DFT (PBEsol) gives ScGaAlN₃ (No. 107) an enthalpy of formation of -1.1 eV atom⁻¹.
r2SCAN+rVV10 gives HgBr₂ (No. 156) an enthalpy of formation of -0.7 eV atom⁻¹. Experiment gives HgBr2 (Cmc21) a formation enthalpy of -40.8 kcal/mol (single crystal, 298 K).
SCAN+rVV10 gives Mg₄TiSiO₈ (No. 216) an enthalpy of formation of -3.2 eV atom⁻¹.
optB88-vdW predicts that LaTaNbCu2 (I-4m2) has an enthalpy of formation of 0.2 eV atom⁻¹.
DFT (r2SCAN) predicts that Ba3Zn2 (P-3m1) has an enthalpy of formation of -0.1 eV atom⁻¹.
AM05 gives Al₄P₂AsSb (No. 82) an enthalpy of formation of -0.4 eV atom⁻¹.
DFT (r2SCAN) predicts that Sn7SSe5Te (R3m) has an enthalpy of formation of -0.4 eV atom⁻¹.
DFT (PBEsol) gives ZnGa₂ (No. 225) an enthalpy of formation of 0.0 eV atom⁻¹.